formula; space group; theory; formation energy referenced to the I4/mmm phases of Sr2TeH2 and Sr2SeH2 [meV/atom]
H4SeSr4Te; #10; RPA@r2SCAN; 13.09